DFT-LDA predicts that Al1 Cu6 Ge1 in P4/mmm (remark: doubtful: it includes the strain energy of another functional's geometry) has a mixing energy relative to Cu<sub>3</sub>Ge and Cu<sub>3</sub>Al in the Pm-3m structure of 5.497 meV per atom.